Computed values

When the (0001) face of Ag3Sn (P63/mmc, No. 194) (film 9.5 angstroms in thickness) is calculated with WC, the specific surface energy is 0.85 J m-2.
When a neutral Mo-on-Ta antisite (site 4 of 5) in Ta7Mo (Pmmm) (32-atom cell) is calculated with r2SCAN+D3(BJ)-ATM, the density of electronic states g(E) within roughly 0.4 eV on either side of the Fermi level is 1.074 states/eV per atom.
When the (0 1 0) face of Sr2ZnAl3 (Cm, No. 8) (film 11.7 angstroms in thickness) is calculated with DFT (r2SCAN), the density of electronic states g(E) within roughly 0.2 eV on either side of the Fermi level is 0.560 states/eV per atom.
We ran DFT (r2SCAN) on the (1 1 0) face of Ga8Sn (I4/mmm, No. 139) (film 12.3 angstroms in thickness) and found that its work function Φ is 4.38 eV.
When PdNiPtSi2 (Pmc21, No. 26) is calculated with WC (remark: doubtful: it includes the strain energy of another functional's geometry), the ΔH_mix relative to PdNi2Si2 (P4/mbm) and PdPt2Si2 (P4/mbm) is 20.58 meV atom⁻¹.
We ran DFT (LDA) on the (11-20) surface of PtAu3 (R-3m) (5.7 Å film) and found that its work function Φ is 5.34 eV.
We ran hybrid DFT (HSE06) on the point defect In(Si) in PtPdSi (P4/nmm, No. 129) (site fraction 1/8) and found that its substitutional energy is 0.45 eV.
We ran SevenNet-l3i5 (machine-learned potential) on Ca2Pd2TeSeO12 (C2, No. 5) and found that its V/N is 13.3 Å³ per atom.
We ran mBEEF on a neutral Sn vacancy (next to 1 Ge and 3 Sn) in Sn2GeSi (P63mc) (32-atom cell, from the pure elements) (remark: doubtful: it includes the strain energy of another functional's geometry) and found that its formation energy is 0.89 eV.
When the point defect V(Al)⁰ in La2Rh4AlGe3 (P-4m2, No. 115) (40-atom supercell, elemental reference states) is calculated with MACE-MPA-0 (machine-learned potential), the formation energy is 1.72 eV.
We ran r2SCAN+D3(BJ)+SOC on the (11-20) face of Mo2Ru4CuAl (R-3m, No. 166) (film 8.5 angstroms in thickness) (remark: doubtful: it includes the strain energy of another functional's geometry) and found that its specific surface energy is 3.19 J m-2.
We ran PET-MAD-S 1.6 (machine-learned potential) on a neutral Ca vacancy in Ca2VIr3 (P63/mmc) (36-atom cell, from the pure elements) and found that its formation energy is 2.77 eV.